Simulation summary

Formula & Space group & Case & Theory & Remark & Result \\
\hline
Si$_{2}$N$_{2}$O/Si(001) & - & Si atom (bonded to 2 O at 1.58 to 1.66 Å and 2 N at 1.72 to 1.87 Å; 2.5 Å from the defect's centre; 1.4 Å into the amorphous Si2N2O from the interface) at a Si dangling bond (backed by two N and one O) (charge +1; 3.6 Å into the amorphous Si2N2O from the interface) in a stack & PBEsol ΔSCF on HSE06 geometries & atoms' shifts narrowly missed their lab check; one small model of the interface; the frozen core made Si's shifts 12% too large in test molecules & core-level Si 2p binding-energy shift (relative to the same atom without the defect) 1.13 eV; initial-state part of the Si 2p shift (relative to the same atom without the defect) 1.23 eV; final-state (screening) part of the Si 2p shift (relative to the same atom without the defect) -0.10 eV \\
atomic H on B-precovered Mo(321) (16.2 B/nm²) & - & slab cell with a surface area of 1.11 nm² & rev-vdW-DF2 & the search may have missed a lower arrangement of the layer & shortest bond from adsorbate H to surface Mo 1.93 Å \\
surface step CHCHCCH* + O* → CHCCHC* + OH* on the (100) face of iridium & - & - & harmonic transition-state theory on RPBE//rev-vdW-DF2 & - & log10 of the forward rate constant in s⁻¹ (200 °C, per site at unit coverages) 2.6; log10 of the forward rate constant in s⁻¹ (300 °C, per site at unit coverages) 4.4; log10 of the forward rate constant in s⁻¹ (400 °C, per site at unit coverages) 5.7; log10 of the backward rate constant in s⁻¹ (300 °C, per site at unit coverages) 5.5 \\
non-crystalline In–Ga–Zn oxide with [In]:[Ga]:[Zn] = 3:2:1 & - & In atom (with a share of the trapped electrons; neighbours O at 2.18, 2.18, 2.18 and 2.31 Å; nearest metal In at 2.84 Å; 3.67 Å from the defect) at an O vacancy holding one H (charge -1; as H on metal; the missing O was bonded to 1 In, 1 Ga and 1 Zn; nearest metals Zn at 1.9 Å, Ga at 1.9 Å, In at 2.2 Å, Ga at 3.2 Å and In at 3.7 Å) & DFT (r2SCAN) & such values missed their lab check, which had only other elements; a learned potential made the glass; metals trap two of the electrons, and in HSE06 such forms are almost never as stable as charge +1 & quadrupole coupling C_Q of ¹¹⁵In -252 MHz; field-gradient asymmetry η 0.32 \\
the reaction TiI4(g) + 6 SiH2Cl2(g) → TiSi2(s) + 4 SiHCl3(g) + 2 H2(g) + 4 HI(g) & - & - & r2SCAN+rVV10//rev-vdW-DF2 & this method missed its lab check, putting depositions too far uphill & electronic reaction energy 2.57 eV; reaction free energy with each gas at 1 bar (200 °C) 0.93 eV; reaction free energy with each gas at 1 bar (300 °C) 0.65 eV; reaction free energy with each gas at 1 bar (400 °C) 0.35 eV \\
loss of H⁺ from [Ca(C$_{2}$HO$_{4}$)(H$_{2}$O)$_{6}$]⁺ to give [Ca(C$_{2}$O$_{4}$)(H$_{2}$O)$_{6}$] in water & - & ligand, in any protonation state: oxalate & PBE0-D3(BJ)/SMD//B3LYP-D4 with 12 explicit outer waters & the same calculation in ωB97M-V/SMD missed its lab check; the method's mean absolute error on like measurements is 2.2 log units & pKa at 25 °C 2.0 \\
splitting of the silicon model compound Si(SiH$_{3}$)F$_{2}$-SiH$_{3}$ at the Si-Si bond by the F⁻ anion in water & - & microsolvated by 4 extra waters, 1 mol/L etchant, associative route & PBE0-D3(BJ)/SMD//B3LYP-D4 & this method missed its lab check & Gibbs energy barrier at 25 °C (largest rise from the reactants or any minimum reached first) 65.0 kJ/mol; log10 of the Eyring rate per bond in s⁻¹ (25 °C, 1 mol/L of etchant) 1.4 \\
rhombohedral LaAlO3 & R-3c & Ti on Al's site & r2SCAN with HSE06 band edges & this method missed its lab check on levels & zero phonon line (hole capture at charge 0) 4.32 eV; relaxation energy (hole capture at charge 0) 1.04 eV; mean phonon energy (hole capture at charge 0) 79 meV; lower bound on the Huang Rhys factor (hole capture at charge 0) 13.1; classical barrier to nonradiative capture (hole capture at charge 0) 2.59 eV; emission width at 300 K (hole capture at charge 0) 0.71 eV \\
amorphous InZnO_x (In/Zn = 1/3) & - & Zn atom (bonded to 5 O and 1 H; to 5 O without the defect; 2.07 Å from the defect) at an O vacancy holding one H (charge -1; as H on metal; the missing O was bonded to 1 In and 3 Zn; nearest metals Zn at 1.3 Å, In at 2.0 Å, Zn at 2.1 Å, Zn at 2.3 Å and Zn at 3.1 Å) & LAK on r2SCAN geometries & such values missed their lab check; a learned potential made the glass; it may ionize in a larger cell; metals trap two of the electrons, and in HSE06 such forms are almost never as stable as charge +1 & quadrupole coupling C_Q of ⁶⁷Zn 16.0 MHz \\
SiMe3(NMe2) adsorbed on bare anatase TiO2(001) & - & adsorbed without dissociation, 0.78/nm² & r2SCAN+rVV10 & not checked against measurements; the clean slab may have lower forms; the real surface's reconstruction is left out & adsorption energy (negative if bound) -2.08 eV \\
N substituting for O, with H added, near the a-HfO$_{2}$/a-In$_{2}$O$_{3}$ interface & - & 5.5 Å deep in a-In$_{2}$O$_{3}$, measured from interface 1 & hybrid DFT (HSE06) & one site in one model; one charge is only metastable; the glass itself may hold the carrier; the passivant doesn't stay bonded at the defect; includes a wider rearrangement of the stack; an unsure charge correction; its depth differs with its charge; this method missed its lab check & transition level above valence band of amorphous In2O3 (+6/0) 2.54 eV \\
bare TiN(100) & - & one impact of a neutral 15 eV Ar atom, incident along the normal, aimed at a point 0.1 Å from the highest atom, which is N, on a line that passes 0.10 Å from N at the top and 0.10 Å from Ti 2.2 Å below the top, slab at 0 K, depths below the host's highest atom, negative above it & r2SCAN molecular dynamics & one trajectory, not a mean & kinetic energy of the projectile (at 67.3 fs) 4.18 eV; kinetic energy of the projectile (at 81.2 fs) 4.67 eV; kinetic energy of the projectile (at 93.8 fs) 4.78 eV; kinetic energy of the projectile (at 107.2 fs) 4.84 eV; kinetic energy of the projectile (at 120.3 fs) 4.86 eV \\
the reactant complex of the gas-phase protolysis Ni(acac)2 + CH3CH(CH3)OH → Ni(CH3CH(CH3)O)(acac) + Hacac & - & triplet; Hacac: acetylacetone (enol), acac: acetylacetonate & r2SCAN-D4//ωB97X-D3(BJ) (ωB97X-V for some structures) & not checked against measurements; a ground state's spin is unsure & enthalpy at 298 K relative to the separated reactants -64.6 kJ/mol \\
α-SnO & P4/nmm & vacancy of O, net spin 1 μB at charge +1 and 0 μB at charge 0 & DD-r2SCAN & one charge is never the lowest (negative U) & transition level above valence band (+1/0) 0.35 eV; transition level below conduction band (+1/0) 0.71 eV \\
beta-Ga$_{2}$O$_{3}$ & - & O vacancy neighboring C substituting for O, 4-fold Ga-coordinated O site (mean distance 2.01 Å) and 3-fold Ga-coordinated O site (mean distance 1.87 Å), total magnetic moment 0 μB for q = +2 and 1 μB for q = +1, metastable configuration for q = +1 & hybrid DFT (HSE06) & one charge is never the lowest (negative U); one vibration describes it poorly; the host also self-traps holes; from an extrapolated curve; such barriers missed their lab check, and real ones can be far lower & Marcus capture barrier (hole capture at charge +1) 0.27 eV \\
dissociation of adsorbed PF$_{2}$ into PF* and F* on Al-terminated NiAl(100) & - & - & RPBE//rev-vdW-DF2 & an adsorbate has partly split; further bonds break past the saddle & activation barrier from the adsorbed reactant 0.01 eV \\
Ti & P63/mmc & interstitial Be & optB86b-vdW on r2SCAN geometries & not checked against measurements & solution energy (against bulk Be) 1.66 eV \\
NbSi$_{2}$ & P6$_{2}$22, #180 & H trapped at a vacancy of Nb & DFT (r2SCAN) & not checked against measurements & log10 of the vacancies per host atom needed to trap half of the H (100 °C) -7.8; log10 of the vacancies per host atom needed to trap half of the H (400 °C) -4.7; log10 of the vacancies per host atom needed to trap half of the H (800 °C) -3.3 \\
amorphous InZnO_x (In/Zn = 1/5) & - & Zn atom (bonded to 4 O; 2.23 Å from the defect) at interstitial H (charge +1; as a hydroxyl; nearest metals Zn at 2.2 Å, Zn at 2.4 Å, Zn at 2.6 Å, Zn at 2.7 Å and In at 2.8 Å) & HSE06 on r2SCAN geometries & such values missed their lab check; a learned potential made the glass & quadrupole coupling C_Q of ⁶⁷Zn -13.3 MHz \\
regular Si-Ge bond near the interface of SiO2 on Ge(001) & - & 0.2 Å into the amorphous SiO2 from interface 2, total charge +1, reaction: Si-H-Ge → Si-Ge + H on a nearby anion & HISS & one path at one site in one model; an end point may not be fully relaxed; more than one step, with one saddle converged; not checked against measurements & forward barrier 1.30 eV \\
reaction Al(CH$_{3}$)$_{2}$Cl$_{2}$(a) + Cu(a) → Al(CH$_{3}$)Cl$_{2}$(a) + Cu(CH$_{3}$)(a) on Al/Cu-terminated (001) η2-CuAl (axis setting b < c < a) & - & - & harmonic transition-state theory on r2SCAN+rVV10//rev-vdW-DF2 & the same calculation in rev-vdW-DF2 missed its lab check on barriers; the saddle is only one stage's, and another may be higher; DFT didn't follow the whole path & log10 of the forward rate constant in s⁻¹ (200 °C, per site at unit coverages) 6.5; log10 of the forward rate constant in s⁻¹ (300 °C, per site at unit coverages) 7.5; log10 of the forward rate constant in s⁻¹ (400 °C, per site at unit coverages) 8.2; log10 of the backward rate constant in s⁻¹ (300 °C, per site at unit coverages) 0.3 \\
clean monoclinic HfO$_{2}$($\bar{1}$11) surface & - & Co atom (bonded to 5 C and Co; one of 2 alike) of intact adsorbed dicobalt hexacarbonyl tert-butylacetylene, adsorbed at an areal density of 0.76/nm² & PBEsol ΔSCF on r2SCAN+rVV10 geometries & not checked against measurements; at best metastable, as a reacted form is lower; less sure for a transition metal in a compound & core-level Co 2p3/2 binding-energy shift (relative to Co bonded to 5 C and Co in gaseous CCTBA) -1.31 eV \\
V_O with 2 N substituting for 2 adjacent O, near the amorphous HfO$_{2}$/amorphous In$_{3}$GaZn$_{2}$O$_{8}$ interface & - & 0.5 Å deep in a-In$_{3}$GaZn$_{2}$O$_{8}$, measured from interface 1 & HISS & one site in one model; involves a charge at which two N have bonded as N2 or its anion; the defect moves or rebonds away from this site; the same calculation in HSE06 missed its lab check & transition level above valence band of amorphous In3GaZn2O8 (+6/+5) 2.05 eV \\
B4 ZnO & - & Si substituting for Zn neighboring Li substituting for Zn, Cs geometry, charge q = +1 & HSE06 at r2SCAN's lattice & further local modes may be missing & mean distance from Si to 4 O neighbours (for the defect's Si) 1.657 Å; mean distance from Li to 3 O neighbours (for the defect's Li) 1.926 Å \\